DFT results

r²SCAN molecular dynamics gives the recoil ejection of F from the surface of Si(100)-(2×1) surface with one OH and one H per dimer (all OH on one side of the dimer row) after substitution of F for OH at 2.5 sites/nm² (kick along the outward normal to the F atom, which has 1 F-Si bond to the surface and lies 0.60 Å below the highest atom, 1.18 nm² cell at 0 K) (remark: not checked against measurements) an outward E_kin of F after escape (estimate for 6.895 eV recoil) of 0.24 eV and an outward E_kin of F after escape (estimate for 8.405 eV recoil) of 1.98 eV.